Simulation summary

formula, symmetry, system, method, remark, substitution energy [eV]
LaNiBi, P63/mmc, "P substituting for Bi, 1 in 12", PET-MAD-S 1.6 (machine-learned potential), -, -1.66
rhombohedral RuTlF6, "R-3, No. 148", "Ti_Ru defect, 1 out of 4", HSE06 hybrid DFT, doubtful: it includes the strain energy of another functional's geometry, -5.92
cubic Cs2PbPdCl6, "Fm-3m, No. 225", "Cu_Pd defect, 1 out of 4", PET-OMat-S (machine-learned potential), -, -0.43
WNiAl2, Fm-3m, "Zn substituting for Ni, 1 in 8", TM, doubtful: it includes the strain energy of another functional's geometry, 0.94
tetragonal CeFe2P2, "I4/mmm, No. 139", "La_Ce defect, 1 out of 5", DFT (PBEsol), -, 0.15
tetragonal FeIr2Zn, "P4/mmm, No. 123", "In_Zn defect, 1 out of 8", r2SCAN meta-GGA, doubtful: it includes the strain energy of another functional's geometry, 0.30
hexagonal niobium(IV) selenide, "P63/mmc, No. 194", "S_Se defect (site 2 of 2), 1 out of 32", rVV10, "doubtful: the cells may differ in a second way, such as a distortion that only some of them made, so their differences needn't come from the stated change", -0.63
1T-vanadium(IV) sulfide, "P-3m1, No. 164", "Ta_V defect, 1 out of 9", r2SCAN meta-GGA, doubtful: it includes the strain energy of another functional's geometry, -0.83